Within PBE, NiPt6Si [P4/mmm] is found to have a magnetization M of 0.0 Bohr magnetons per atom.